Computed values

KTaO2S (P4/mmm), external pressure of 10 GPa
functional: GLLB-SC
theoretical E_gap: 2.0 eV

FeOCl (ferric oxychloride) (P2/c), -1% [100] uniaxial strain
functional: LDA+U
remark: doubtful: it includes the strain energy of another functional's geometry
elastic strain energy: -5.128 meV/atom